crystal	system	theory	remark	decadic logarithm of the barrier-crossing rate constant in s⁻¹ from the adsorbed state at 25 °C	decadic logarithm of the barrier-crossing rate constant in s⁻¹ from the adsorbed state at 250 °C	decadic logarithm of the barrier-crossing rate constant in s⁻¹ from the adsorbed state at 600 °C
Si(111), with one H on each top Si atom	etch step (*Si)SiF3 + HF(g) + H2O(g) → *SiH + H2O(g) + SiF4(g) (HF breaking the last Si-Si back bond, with H2O as the proton's relay), 1.15 nm² cell	transition-state theory on HSE06-D3(BJ)//r²SCAN+rVV10	r2SCAN+rVV10 missed its lab check on barriers; a lower path may exist	-16.6	-5.0	1.1